Calculated properties

compound & space group & method & result \\
\hline
Mg$_{17}$Ga$_{12}$ & I$\bar{4}$3m & DFT (r2SCAN) & density 3.72 g/cm^3; formation energy with respect to competing phases 52 meV per atom; cohesive energy E$_{c}$ 2.29 eV atom⁻¹; density of states at the Fermi level 0.32 per eV per atom \\
KTmS$_{2}$ & R$\bar{3}$m & r2SCAN+rVV10 & density 4.59 g/cm^3; formation energy with respect to competing phases -223 meV per atom \\
ordered MoGe$_{0.5}$Si$_{0.5}$ & P$\bar{6}$m2 & DFT (r2SCAN) & density 7.94 g/cm^3; formation energy with respect to competing phases 157 meV per atom; cohesive energy E$_{c}$ 5.09 eV atom⁻¹; density of states at the Fermi level 0.38 per eV per atom \\
Li2MgGa & F-43m & DFT (r2SCAN) & density 2.62 g/cm^3; formation energy with respect to competing phases 6 meV per atom; cohesive energy E$_{c}$ 2.18 eV atom⁻¹; density of states at the Fermi level 0.28 per eV per atom \\
SrCaSbI & R3m & rev-vdW-DF2 & density 4.28 g/cm^3; formation energy with respect to competing phases 23 meV per atom \\
Li$_{2}$BeSnTe$_{4}$ & I$\bar{4}$ & r2SCAN+rVV10 & density 4.64 g/cm^3; formation energy with respect to competing phases 6 meV per atom; cohesive energy E$_{c}$ 3.20 eV atom⁻¹ \\
Li$_{2}$Pt$_{3}$ & P6$_{3}$/mmc & DFT (r2SCAN) & density 14.16 g/cm^3; formation energy with respect to competing phases 75 meV per atom; cohesive energy E$_{c}$ 4.55 eV atom⁻¹; density of states at the Fermi level 0.31 per eV per atom \\
LuHg2 & P6/mmm & DFT (r2SCAN) & density 13.99 g/cm^3; cohesive energy E$_{c}$ 2.12 eV atom⁻¹; density of states at the Fermi level 0.499 per eV per atom \\
Nb$_{5}$TlPb$_{2}$Te$_{2}$ & P4/mmm & rev-vdW-DF2 & density 9.41 g/cm^3; formation energy with respect to competing phases 54 meV per atom; density of states at the Fermi level 0.93 per eV per atom \\
Sc3Mg7N2 & P63/mmc & DFT (r2SCAN) & density 2.42 g/cm^3; formation energy with respect to competing phases 3 meV per atom; cohesive energy E$_{c}$ 3.54 eV atom⁻¹; density of states at the Fermi level 0.38 per eV per atom \\
Re$_{4}$Ge$_{2}$Si$_{5}$ & P$\bar{4}$c2 & DFT (r2SCAN) & density 11.03 g/cm^3; cohesive energy E$_{c}$ 5.84 eV atom⁻¹ \\
Pb$_{2}$Ge$_{3}$Te$_{5}$ & R3m & r2SCAN+rVV10 & density 7.07 g/cm^3; formation energy with respect to competing phases 46 meV per atom; cohesive energy E$_{c}$ 3.26 eV atom⁻¹ \\
PbCuScTe$_{3}$ & Cmcm & r2SCAN+rVV10 & density 7.20 g/cm^3; formation energy with respect to competing phases 23 meV per atom; cohesive energy E$_{c}$ 3.92 eV atom⁻¹ \\
Li$_{4}$Ba$_{3}$As$_{4}$ & Immm & DFT (r2SCAN) & density 4.58 g/cm^3; formation energy with respect to competing phases -3 meV per atom; cohesive energy E$_{c}$ 3.29 eV atom⁻¹ \\
WIrB$_{4}$ & Pmma & DFT (r2SCAN) & density 12.47 g/cm^3; formation energy with respect to competing phases 11 meV per atom; cohesive energy E$_{c}$ 6.93 eV atom⁻¹; density of states at the Fermi level 0.24 per eV per atom \\
antiperovskite K$_{3}$OI & - & DFT (r2SCAN) & density 2.91 g/cm^3; formation energy with respect to competing phases -2 meV per atom; cohesive energy E$_{c}$ 2.75 eV atom⁻¹ \\